DFT results

## initially bare GaN(10-10), after replacing 4.1 N per nm² by 3 F each, 0.99 nm^2 surface supercell
r²SCAN+rVV10 results
remark: from a provisional projection
initial-state average ICOHP of the back bonds to N left unbroken, for surface Ga that gains 1 added F neighbours: -5.72 eV
average Ga-N back-bond ICOHP after surface modification (unbroken bonds, surface Ga with 1 added F): -6.18 eV

## initially bare AlN(10-10), after adsorbing 8.6 Cl per nm², 0.93 nm² cell
r²SCAN+rVV10 results
remark: a rebuilt layer, which a real surface needn't reach; from a provisional projection
initial-state average ICOHP of the back bonds to N left unbroken, for surface Al that gains 2 added Cl neighbours: -6.07 eV
average Al-N back-bond ICOHP after surface modification (unbroken bonds, surface Al with 2 added Cl): -5.01 eV

## H-adsorbed β-Si3N4(10-10) (3.0 atoms/nm² added to the pristine surface), 1.32 nm^2 surface supercell
r²SCAN+rVV10 results
remark: a rebuilt layer, which a real surface needn't reach; from a provisional projection
initial-state average ICOHP of the back bonds to N left unbroken, for surface Si that gains 1 added H neighbours: -8.79 eV
average Si-N back-bond ICOHP after surface modification (unbroken bonds, surface Si with 1 added H): -7.83 eV